Calculated properties

r²SCAN run on Y2Ir2In3 [C2/m] finished: states at the Fermi level per eV per atom of its element (Y 4d) = 0.54, states at the Fermi level per eV per atom of its element (Ir 5d) = 0.29, states at the Fermi level per eV per atom of its element (In 5s) = 0.040, states at the Fermi level per eV per atom of its element (In 5p) = 0.35
r²SCAN run on ZnCu5Ni [Cm] finished: width of hyperbolic range = 0.00 eV, mean interband ε2 from 800 to 2500 nm = 17